Simulation summary

According to HSE, the ($\mathrm{V_{O}}$ + $\mathrm{V_{O}}$) complex in m-hafnia (charge -3, spin 1/2, on the O site with 4 Hf at a mean 2.20 Å and the O site with 4 Hf at a mean 2.20 Å, about Ci symmetry, nucleus: O with 4 Hf at 2.12 to 2.28 Å, 2.28 Å from the atom with the most spin, mean of 2 alike) has a ¹⁷O principal hyperfine coupling constant (smallest in magnitude) of -1.59 MHz, an intermediate-magnitude principal value of the ¹⁷O hyperfine tensor of -2.00 MHz, a ¹⁷O principal hyperfine coupling constant (largest in magnitude) of -7.75 MHz and a core-polarization contribution to the ¹⁷O isotropic hyperfine coupling constant of 0.94 MHz.

According to B3LYP-D4/C-PCM, the intermediate in the aqueous cleavage of the Si-Cl bond of Si(SiH3)3-Cl (a cluster model of silicon after a halogen's etch) by H3PO4 (3 further explicit waters, etchant at 1 mol/L, associative path; at this point: adduct) has a Si(central)–Cl(leaving) bond length of 2.620 angstrom, an interatomic distance between Si and O in the new bond of 1.851 angstrom and a bond angle between the newly attached and departing groups of 179 degrees.

At the HSE06-D3(BJ)//r2SCAN+rVV10 level, the etch step (*Cl)2(*N)GaCl → the surface without it + GaCl3(g) (GaCl3 leaving; once the site has reacted with 3 Cl2) on pristine GaN(10$\bar{1}$0) (0.99 nm² supercell) shows a theoretical electronic band gap of the thin slab prior to the step, with surface states included of 2.33 eV, a highest occupied orbital energy of the initial slab on the absolute vacuum scale of -6.49 eV, a position of the slab's lowest empty level prior to reaction, with the vacuum level set to zero of -4.17 eV, a theoretical E$_{g}$ (thin slab with surface states, after the step, any gaseous product desorbed) of 2.52 eV, an E$_{HOMO}$ of the reacted slab (E$_{vac}$ = 0, any gas product removed) of -5.87 eV and a slab LUMO energy vs. vacuum after reaction, with any gas-phase product removed of -3.35 eV.

At the optB88-vdW//rev-vdW-DF2 level, Al(CH$_{3}$)Cl$_{2}$ adsorbed on the Al/Sc-terminated Al$_{3}$Sc(111) surface (remark: the same calculation in rev-vdW-DF2 missed its lab check on binding energies) shows an adsorption free energy in the harmonic approximation at 200 °C and 10 Pa of -0.46 eV, an adsorption free energy in the harmonic approximation at 300 °C and 10 Pa of -0.21 eV and an adsorption free energy in the harmonic approximation at 400 °C and 10 Pa of 0.04 eV.

At the scalar-relativistic r2SCAN level, an isolated neutral Cl–W atom pair (lowest state found, E$_{int}$/V$_{nn}$, with V$_{nn}$ the nuclear repulsion energy) (remark: not checked against measurements) shows a screening function φ(0.3 Å) of 0.122, a screening function φ(0.35 Å) of 0.0947, a screening function φ(0.4 Å) of 0.0749, a screening function φ(0.45 Å) of 0.0593, a screening function φ(0.5 Å) of 0.0472 and a screening function φ(0.6 Å) of 0.0311.

According to harmonic transition-state theory on optB88-vdW//rev-vdW-DF2, O$_{3}$* → O$_{2}$* + O* on Rh(111) precovered with 6.0 O/nm² (1.01 nm² surface supercell) (remark: the same calculation in rev-vdW-DF2 missed its lab check on clean surfaces' barriers; an adsorbed state may be short-lived; it may split as it lands) has a log10 of the forward rate constant in s⁻¹ at 200 °C of 12.8, a log10 of the forward rate constant in s⁻¹ at 300 °C of 12.8 and a log10 of the forward rate constant in s⁻¹ at 400 °C of 12.8.

At the r2SCAN ΔSCF on r2SCAN+rVV10 geometries level, a Si atom (bonded to N and 3 C) of intact adsorbed SiMe3(NEt2) on uncovered (0001) face of ruthenium (adsorbate coverage of 0.99 per nm²) (remark: its lab check passed, but had no case like this; the hole is probably overscreened in this small cell) shows a Si 2p3/2 binding energy (referenced to the Fermi level, calibrated to one measured line) of 101.13 eV.

At the r2SCAN+rVV10 level, initially bare amorphous InGaZnO4, after adsorbing 12.0 H per nm² (1.16 nm² cell) (remark: a rebuilt layer, which a real surface needn't reach; one patch of a glass that a learned potential made) shows a mean Bader charge before modification of surface Zn bonded to 1 H of the added atoms of 1.28 e, a mean net atomic charge (Bader) after modification, surface Zn with 1 added H neighbours of 1.21 e, a mean Zn–O back-bond length before modification, for back bonds that stay intact, surface Zn bonded to 1 of the added H of 1.912 angstrom and a mean interatomic distance along intact Zn–O back bonds in the modified surface, for surface Zn binding 1 added H of 1.943 angstrom.

According to PBEsol on rescaled r2SCAN geometries, a $\mathrm{F_{i}}$ center in copper (Cu) (space group Fm$\bar{3}$m) (HF/H$_{2}$ atmosphere at 1 bar per gas, in the absence of compound formation) (remark: not checked against measurements) has a common logarithm of the equilibrium F-to-host atom ratio in solid solution at 100 °C of -50.1, a common logarithm of the equilibrium F-to-host atom ratio in solid solution at 400 °C of -29.7 and a common logarithm of the equilibrium F-to-host atom ratio in solid solution at 800 °C of -20.1.

According to ωB97M-V//ωB97X-D3(BJ), the gas-phase ligand exchange Cu(dmap)2 + Si2H6 → CuH(dmap) + CH3N(CH3)CH2CH(CH3)OSiH2SiH3 (dmap: 1-dimethylamino-2-propoxide) (remark: not checked against measurements) has a 298 K reaction enthalpy of 50.7 kJ/mol, a ΔG$_{rxn}$ (100 °C, 1 bar) of 37.9 kJ/mol, a ΔG$_{rxn}$ (200 °C, 1 bar) of 34.3 kJ/mol, a ΔG$_{rxn}$ (300 °C, 1 bar) of 30.7 kJ/mol and a ΔG$_{rxn}$ (400 °C, 1 bar) of 27.0 kJ/mol.

At the ωB97M-V//ωB97X-D3(BJ) level, the gas-phase dissociative electron attachment e⁻ + AlCpMe2 → AlMe2⁻ + Cp (remark: not checked against measurements) shows a thermochemical threshold E$_{th}$(0 K) of 2.59 eV.

According to r²SCAN, nickel on the silver sublattice at the γ$_{us}$ configuration for (111) slip by 1/6[11$\bar{2}$] in silver (Ag) (space group Fm$\bar{3}$m) (remark: not checked against measurements) has a ΔE$_{seg}$ (site adjacent to the fault plane, nearest position, negative = segregation favored) of 0.032 eV, an E$_{seg}$ at the most stable site near the fault, negative for binding of 0.000 eV and a change in fault energy per 1% of sites, estimated for a dilute random solid solution of 0.6 mJ/m².

At the harmonic transition-state theory on optB88-vdW//rev-vdW-DF2 level, H* + TiHBr$_{3}$* → H$_{2}$* + TiBr$_{3}$* on Al-terminated Al$_{3}$Ti(110) (remark: the same calculation in rev-vdW-DF2 missed its lab check on barriers; the program warned about an electronic state; the saddle is only one stage's, and another may be higher; DFT didn't follow the whole path) shows a log10 k$_{b}$ (s⁻¹ per site, unit coverages) at 300 °C of 6.5.

At the B2GP-PLYP-D3(BJ)//ωB97X-D3(BJ) level, the appearance of O⁺ from gaseous SO$_{2}$F$_{2}$ under electron impact (co-products: SOF$_{2}$ + 2 e⁻) (remark: not checked against measurements) shows a thermochemical threshold E$_{th}$(0 K) of 17.71 eV.

At the LAK on r2SCAN geometries level, a Ga atom (bonded to 5 O; 2.40 Å from the defect) at interstitial H (charge -1; as a hydroxyl; nearest metals Ga at 2.4 Å, Ga at 2.5 Å, Zn at 2.5 Å, Ga at 2.7 Å and Ga at 2.9 Å) in amorphous Ga-Zn-O with Ga:Zn = 1:1 (remark: such values missed their lab check; a learned potential made the glass; metals trap two of the electrons, and in HSE06 such forms are almost never as stable as charge +1; includes a lasting rearrangement of the glass) shows a C_Q (e²qQ/h) of ⁷¹Ga of -10.8 MHz.

According to r²SCAN, Ni migration by the interstitial mechanism in Ta2N (space group P-31m) has a net Bader charge of the Ni atom in the transition state of -1.02 e, a m_Ni at the TS of 0.0 Bohr magnetons, a transition-state relaxation volume of 12.6 Å^3, a d$_{min}$(Ni-Ta) at the TS of 2.10 angstrom and a d$_{min}$(Ni-N) at the TS of 2.71 angstrom.